Within HSE12s, tetragonal ZrAuAg₂ (I-4m2) is found to have a calculated E_gap of 0.00 eV.
Within GGA-PBEsol, rhombohedral ordered InP₀.₂As₀.₆Sb₀.₂ (R3m) is found to have a lowest zone-center optical phonon frequency (negative if imaginary) of 27.02 cm-1, an average lattice thermal conductivity at 300 K of 9.785 W m-1 K-1, a basal-plane (⊥ c) lattice thermal conductivity at T = 300 K of 10.84 W m-1 K-1, a lattice thermal conductivity parallel to c (300 K) of 7.678 W m-1 K-1 and a κl,avg (300 K, no isotope scattering) of 9.806 W m-1 K-1.
Sc2In2YN5 (R3m) was studied in PBEsol0, where its bulk elastic modulus equals 208 GPa.
cubic Sr₆GeO₈ (Fm-3m) was studied in r²SCAN, where its average volume per atom equals 16.9 Å³ per atom.